Calculated properties

compound & symmetry & functional & result \\
\hline
SrCo$_2$Ga$_2$B & P4/mmm & DFT-r2SCAN & unscreened Drude ħω_p 3.08 eV; lowest principal unscreened plasma frequency 1.54 eV; lowest plasmon energy 14.41 eV; fraction of incident sunlight absorbed by an opaque specimen 52 %; visible light transmittance of a 10 nm film 36 %; width of the photon-energy range with hyperbolic dispersion 0.00 eV \\
TaO$_2$At & Cmcm & r2SCAN+rVV10 & electron effective mass m* (in-plane) 0.32 m_0; n-type DOS effective mass 1.2 m_0; N$_c$ at 300 K 3.3e+19 per cm³; CB1–CB2 separation 0.34 eV; effective mass (holes) 0.60 m_0; effective hole mass in the layer plane 0.46 m_0 \\